According to r2SCAN with semicore states, an O atom (bonded to 3 Ga and 1 Zn at 1.89 to 2.26 Å) in amorphous In-Ga-Zn-O (In:Ga:Zn = 1:4:1) (undefected host, quenched structure no. 8) (remark: such values missed their lab check; a learned potential made the glass; the sign means little, as η is near 1) has a nuclear quadrupole coupling constant C_Q of ¹⁷O of 2.73 MHz.

At the DFT-r2SCAN level, an O atom (bonded to 1 Ga and 3 Zn; 2.77 Å from the defect) at an O vacancy holding one H (charge -1; as H on metal; the missing O was bonded to 1 In, 1 Ga and 1 Zn; nearest metals Ga at 1.8 Å, Zn at 1.9 Å, Zn at 2.5 Å, In at 2.7 Å and Ga at 3.6 Å) in amorphous In-Ga-Zn-O (In:Ga:Zn = 2:1:2) (remark: such values missed their lab check; a learned potential made the glass; it may ionize in a larger cell; metals trap two of the electrons, and in HSE06 such forms are almost never as stable as charge +1) shows a nuclear quadrupole coupling constant C_Q of ¹⁷O of -3.65 MHz and an electric field gradient asymmetry parameter of 0.81.

According to ωB97X-D3(BJ), the gas-phase protolysis SiH3N(CH3)2 + H2O2 → SiH3OOH + HN(CH3)2 has a r(Si–N) of the reacting bond in the first reactant of 1.72 Å, a MBO(Si–N) for the reacting bond in the first reactant of 1.11, a Hirshfeld charge of Si in the first reactant of 0.34 e, a H–O interatomic distance for the bond undergoing reaction in the second reactant of 0.97 Å and a MBO(H–O) for the reacting bond in the second reactant of 0.98.

According to DD-r2SCAN, the Va_Sb defect in zinc-blende GaSb (total spin moment of 1 μB in the 0 charge state and 0 μB in the -1 charge state) (remark: one charge is never the lowest (negative U); the same atoms are lower as another defect; one vibration describes it poorly; from an extrapolated curve; such values missed their lab check) has a Huang–Rhys factor for lattice relaxation after the charge-state change -1 → 0, evaluated in charge state 0 of 59.

At the r2SCAN+rVV10 level, the reaction S-S + HBr → S-Br + H-S of one molecule with one S-S bond in a-GeS2 (at one 2.06 Å bond picked for a low transition state, with the attacked S bonded to 1 S and 1 Ge, and the leaving S to 2 S at an angle of 107° to the bond) (remark: this method missed its lab check on reaction energies; a learned potential made the glass) shows a reaction free energy (25 °C, 1 bar of each gas) of 1.23 eV, a reaction free energy (400 °C, 1 bar of each gas) of 1.78 eV and a reaction free energy (900 °C, 1 bar of each gas) of 2.48 eV.

At the level of a mean-field microkinetic model on optB88-vdW//rev-vdW-DF2 (worse than guessing on published processes), the thermal (non-plasma) ABC-type ALD of Ni on Ni(111) with A = NiCp2, B = O2, C = CH3OH (doses: 10 Pa for 2 s then 100 Pa for 10 s then 100 Pa for 10 s, with 5 s purges) (remark: this model missed its lab check; the model has no sink for the precursor's carbon, so any that stays limits growth; saturation is unsure, as dense layers rebuild the surface; self-limited growth, with solid C favoured) shows a net Ni loading per cycle at T = 100 °C of 0.51 atoms/nm².

At the DFT-r2SCAN level, an In atom (bonded to 6 O; 2.75 Å from the defect) at an O vacancy (charge +2; the missing O was bonded to 4 In; nearest metals In at 1.8 Å, In at 2.3 Å, In at 2.5 Å, In at 2.8 Å and Ga at 3.5 Å) in amorphous In-Ga-O with In:Ga = 2:1 (remark: such values missed their lab check, which had only other elements; a learned potential made the glass; includes a lasting rearrangement of the glass) shows a C_Q(¹¹⁵In) of 145 MHz and an electric field gradient asymmetry parameter of 0.63.

At the HSE06 ΔSCF on r2SCAN+rVV10 geometries level, a Cl atom (in AlCl2; bonded to Al) of reacted AlCl3 (split into AlCl2 (on Ga and O) and Cl (on Ga)) on bare (010) β-Ga2O3 (adsorption density 0.73 nm⁻²) (remark: not checked against measurements; the surface is metastable, as it has a lower form; other products may be lower) shows a chemical shift ΔEb of the chlorine 2p3/2 binding energy relative to chlorine bonded to aluminum in AlCl3 vapour of -1.45 eV.

At the r2SCAN+rVV10 level, an N atom (in C4H13N2Si; bonded to 2 C and Si) of the adsorbed product of the step O-H* + SiH(NMe2)3 → O-SiH(NMe2)2* + HNMe2 on hydroxylated monoclinic HfO2(-111), with 2.3 terminal OH, 2.3 bridging OH and 2.3 H2O per nm² (coverage 0.76 per nm²) (remark: the product may have lower forms) shows a d(N–C) of 1.45 Å, a d(N–Si) of 1.71 Å and a vertical position with respect to the top non-H surface atom prior to adsorption of 2.3 Å.

According to optB86b-vdW on r2SCAN geometries, Sb migration by the vacancy mechanism in Ir (space group Fm-3m) (on Ir's site, paired with a vacancy of Ir) (remark: not checked against measurements) has a 3D migration barrier of 2.62 eV, a maximum saddle-point energy of the dopant-moving jumps, with the lowest dopant–vacancy pair as zero of 0.72 eV and an Eb(solute–vacancy), with Eb > 0 for attraction of 0.61 eV.

According to DFT-r2SCAN, Co_i diffusion in NbSi2 (space group P6222) (remark: not checked against measurements) has an energy barrier for migration parallel to [100] of 2.46 eV, a 3D migration barrier of 2.51 eV and a solution energy at the highest saddle point, relative to bulk Co of 3.61 eV.

At the DFT-r2SCAN level, (100) cleavage through a layer of substitutional S on Cu sites in Cu (space group Fm-3m) (1 S per 4 primitive in-plane unit cells (planar density 3.92 × 10¹⁴ cm⁻²), electrically neutral cell, fracture plane between layers initially 1.79 Å apart) (remark: not checked against measurements) shows a relaxed cleavage energy (sum over both faces) of 2.57 J/m².

At the DFT-r2SCAN level, the (Hf_Al–Ga_Al) defect complex in alpha-Al2O3 (charge -1, atom: Hf with 6 O at 2.03 to 2.17 Å and 1 Ga at 2.52 Å, part of the defect) shows a ground-state partial charge on hafnium from Bader analysis of 2.34 e.

At the DFT-PBEsol level, Hf-doped layered hexagonal Al0.75Sc0.25N with charge-compensating cation vacancies (Hf on 6.25%, vacancies on 2.08% of cation sites), layers held flat (pinned to the wurtzite polymorph's (0001) surface mesh, biaxial in-plane strain of -2%, cation disorder from a single Al32Sc12Hf3N48 SQS) (remark: not checked against measurements) shows a lattice parameter a of 3.216 Å and a c-axis length of 4.575 Å.

At the r2SCAN on HSE06 geometries level, the (Ti_Si–B_Si) defect complex in β-Si3N4 (charge state 0, total spin 1/2, point group approx. Cs) shows a total boron spin population of -0.01 electrons, a total nitrogen spin population of 1.03 electrons, a total silicon spin population of 0.00 electrons and a total titanium spin population of -0.02 electrons.

According to DFT-r2SCAN, a freestanding (0001) thin film (t = 1.28 nm) of WC (space group P-6m2) (9-atomic-layer slab, W termination on both surfaces, ordered F overlayer adsorbed on the upper one at a coverage of 6.8 atoms/nm², 300 K, current ∥ [11-20]) (remark: not checked against measurements) has a ballistic Landauer conductance per width of 5.52 G₀/nm, a ballistic conductance per unit cross-sectional area of 0.334 ×10¹⁵ S/m², a Sharvin conductance per unit area relative to the bulk value of 1.26, a fraction of bulk conductivity at the same constant scattering time of 1.08 and a ballistic conductance relative to the clean film along the same crystal direction of 0.848.

According to r2SCAN+rVV10, perovskite CaTiO3 with 1 In for Ti and 1 Nb for Ti in 8 formula units (lowest arrangement found, stress-free, space group P1, pseudocubic axes a ≤ b ≤ c) (remark: not checked against measurements; includes local shifts around the defects) has a mean Ti polar displacement ⟨ua⟩ of 0.019 Å, a site-averaged Ti polar displacement δb of 0.042 Å and a mean Ti polar displacement ⟨uc⟩ of 0.068 Å.

At the r2SCAN ΔSCF on r2SCAN+rVV10 geometries level, a C atom (bonded to 3 H and C; C-C 1.53 Å) of intact adsorbed ZnEt2 on Ru(0001)-(2×2) with 0.25 ML of O in hcp sites (adsorption density 0.57 nm⁻²) (remark: its lab check passed, but had no case like this; at best metastable, as a reacted form is lower) shows a BE(C 1s) relative to the Fermi edge with single-line experimental calibration of 284.08 eV.

According to DFT-HSE06, the Si_O defect in alpha-SnO (space group P4/nmm) (remark: an unsure finite-size correction; a charge may not be stable; this method missed its lab check) has a (0/2-) CTL below the CBM of 0.01 eV.

At the rev-vdW-DF2 level, an ordered monolayer of the amine C4H11N (R-NH2 → RNH2*, R = butyl) on clean h-La2O3(0001) surface (Γ = 4.99 molecules nm⁻², 2/cell) (remark: this kind of calculation missed its lab check; such changes were mostly too negative) shows a change in work function after coating, taken as the vacuum-level step with band bending neglected of -1.48 eV.

According to DFT-r2SCAN, an O atom (bonded to 3 In and 1 Ga; 3.33 Å from the defect) at an O vacancy holding two H (charge +2; as one H on metal and a hydroxyl; the missing O was bonded to 3 Ga; nearest metals Ga at 1.9 Å, Ga at 2.0 Å, Ga at 2.4 Å, In at 3.3 Å and Ga at 3.3 Å) in amorphous In-Ga oxide (In:Ga = 1:1) (remark: such values missed their lab check; a learned potential made the glass) has a nuclear quadrupole coupling constant C_Q of ¹⁷O of -2.47 MHz and an electric field gradient asymmetry parameter of 0.39.

According to optB86b-vdW on r2SCAN geometries, solute Sn atoms in Nb4N3 (space group I4/mmm) (rich limits from the elemental reference phases or the onset of spontaneous vacancy formation, neglecting secondary compound phases) (remark: not checked against measurements) has an equilibrium interstitial diffusion activation energy Q in the Nb-rich limit, measured from its lowest-energy site of 5.86 eV and an equilibrium interstitial diffusion activation energy Q in the N-rich limit, measured from its lowest-energy site of 7.87 eV.

According to HSE06 at r2SCAN's lattice, the Cl_O defect in monoclinic ZrO2 (charge -1, at a 3-fold site of O, C1 symmetry, atom: the defect's Cl, with 3 Zr and 8 O as neighbours) has an Einstein frequency along the stiffest axis (all other atoms fixed) of 430 cm^-1.

At the HISS level, the (Va_N–Zn_Al) defect complex in wurtzite AlN (space group P63mc) (total spin moment of 0 μB in the 0 charge state and 1 μB in the -1 charge state) (remark: such values missed their lab check) shows a photon energy of vertical emission on electron capture at charge 0, if radiative of 0.23 eV, a vertical electron photoionization energy of the defect in charge state -1 of 2.11 eV, a classical (Franck-Condon) emission energy for radiative hole capture at charge -1 of 4.51 eV and a Franck-Condon photoionization energy for hole release from charge 0 of 6.39 eV.